Calculated properties

## trigonal Pt₂TiSe₅Te (P3m1, no. 156)
r2SCAN-L results
density of states within about 0.2 eV of the Fermi level: 0.228 states/eV per atom

## SrSnSb2O8 (C2/m)
vdW-DF results
remark: doubtful: it includes the strain energy of another functional's geometry
formation energy: -1.51 eV/atom

## rhombohedral LiGeP (R3m, no. 160)
HSE06 results
theoretical smallest direct gap: 2.042 eV
hole mass (harmonic mean over directions): 0.422 m_e

## monoclinic Ru₂La₃Ge₃ (C2/m, no. 12)
r²SCAN results
density of states within about 0.2 eV of the Fermi level: 0.474 states/eV per atom
shear modulus (Hill average): 34.15 GPa
Young's modulus (Hill average): 86.67 GPa
Poisson's ratio (Hill average): 0.269
longitudinal speed of sound in a polycrystal: 3.835 km/s
transverse speed of sound in a polycrystal: 2.155 km/s

## PtNiF2 (R-3m)
mBEEF results
remark: doubtful: it includes the strain energy of another functional's geometry
formation energy: -1.18 eV/atom

## tetragonal PtCoBa₂N (P4/mmm, no. 123), P = 2 GPa
HSE06 results
magnetic moment: 0.00 μB/atom

## Lu2ScAlO6 (C2/m), -1.5% uniaxial strain along [010]
r²SCAN results
longest distance from Lu to its first shell of neighbours: 2.263 Å
mean transverse strain: 0.353 %

## cubic AuRuSc₂ (Pm3̄m, no. 221)
PET-OMAD-S (machine-learned potential) results
volume: 17.2 Å³/atom

## Ag3CuS2 (I41/a), -1.6% biaxial strain in the (001) plane
r²SCAN results
hole mass (harmonic mean over directions): 0.675 m_e
median energy of the optical transitions: 4.061 eV
energy relative to the unstrained cell: 1.057 meV/atom
mean in-plane stress, positive in tension: -0.441 GPa

## orthorhombic YB₂C (Pmma, no. 51)
PET-OMat-S (machine-learned potential) results
volume: 11.2 Å³/atom

## InGa3P3Sb (P3m1)
HSE06 results
theoretical smallest direct gap: 0.223 eV

## Zn3HgSe2Te2 (Amm2)
Stillinger-Weber (force field) results
bulk modulus: 63 GPa